Computed values

Formula; Symmetry; Case; Theory; Remark; Result; measured
RuPdGaAl; F-43m; -; MACE-MPA-0 (machine-learned potential); -; wavenumber of the lowest-lying optical phonon at the Brillouin zone centre (negative if imaginary) 157.7 cm-1; -
rhombohedral WRb3O3F3; R3; -; optB88-vdW; -; wavenumber of the lowest-lying optical phonon at the Brillouin zone centre (negative if imaginary) 47.89 cm-1; -
monoclinic PdGeS4; P2/m; at a pressure of 4 GPa; vdW-DF-C09; -; wavenumber of the lowest-lying optical phonon at the Brillouin zone centre (negative if imaginary) 119.1 cm-1; -
Cs4BeP2; R-3m; -; DFT-r2SCAN; -; "wavenumber of the lowest-lying optical phonon at the Brillouin zone centre (negative if imaginary) 37.26 cm-1; direction-averaged optical dielectric constant 4.483; n∞ (orientational average) 2.117"; -
Ga2AlNP2; I-4m2; -1.5% uniaxial strain along [001]; DFT-PBEsol; -; "wavenumber of the lowest-lying optical phonon at the Brillouin zone centre (negative if imaginary) 104.9 cm-1; average κL at 300 K 23.28 W m⁻¹ K⁻¹; lattice thermal conductivity perpendicular to the c axis at 300 K 25.91 W m⁻¹ K⁻¹; isotropic average of the lattice thermal conductivity tensor at 300 K in the absence of isotopic disorder 23.70 W m⁻¹ K⁻¹"; -
cubic RuZrSe; F-43m; same cell size and shape as ZrRuTe; DFT-r2SCAN; -; wavenumber of the lowest-lying optical phonon at the Brillouin zone centre (negative if imaginary) 125.5 cm-1; -
cubic InFe2Sc; Fm-3m; -; DFT (LDA); doubtful; wavenumber of the lowest-lying optical phonon at the Brillouin zone centre (negative if imaginary) 159.5 cm-1; -
Mg2Y3Sc; P4/mmm; -; DFT-HSE06; -; wavenumber of the lowest-lying optical phonon at the Brillouin zone centre (negative if imaginary) 69.18 cm-1; -
antifluorite Mg2Si; -; -; DFT-PBEsol; -; "wavenumber of the lowest-lying optical phonon at the Brillouin zone centre (negative if imaginary) 260.8 cm-1; average κL at 300 K 11.06 W m⁻¹ K⁻¹; isotropic average of the lattice thermal conductivity tensor at 300 K in the absence of isotopic disorder 11.78 W m⁻¹ K⁻¹"; thermal conductivity 7.91 W/(m K)
D022 Al3Nb; -; -1.6% isotropic strain within the (110) plane; optB88-vdW; -; wavenumber of the lowest-lying optical phonon at the Brillouin zone centre (negative if imaginary) 164.4 cm-1; -
triclinic NbLiO3; P-1; -; DFT-r2SCAN; -; "wavenumber of the lowest-lying optical phonon at the Brillouin zone centre (negative if imaginary) 102.5 cm-1; direction-averaged optical dielectric constant 3.914; n∞ (orientational average) 1.978"; NbLiO3 (R3c): electronic permittivity 4.5 (single crystal, at 1060 nm, square of refractive index at 1.06 um), refractive index 2.21 (at 1550 nm)
orthorhombic SnGe2; Imm2; -; GFN1-xTB (tight binding); -; wavenumber of the lowest-lying optical phonon at the Brillouin zone centre (negative if imaginary) 40.53 cm-1; -
MoCoRh5Pb; Pmmm; -; PET-OMat-S (machine-learned potential); -; wavenumber of the lowest-lying optical phonon at the Brillouin zone centre (negative if imaginary) 89.31 cm-1; -
rhombohedral Cd4SSe2Te; R3m; -; Stillinger-Weber (force field); -; wavenumber of the lowest-lying optical phonon at the Brillouin zone centre (negative if imaginary) 44.77 cm-1; -
Pt3Se4Te2; P-3m1; -; r2SCAN+rVV10; -; wavenumber of the lowest-lying optical phonon at the Brillouin zone centre (negative if imaginary) 21.81 cm-1; -
tetragonal Al2InNAs2; I-4m2; +2% isotropic strain within the (001) plane; DFT-PBEsol; -; wavenumber of the lowest-lying optical phonon at the Brillouin zone centre (negative if imaginary) 56.01 cm-1; -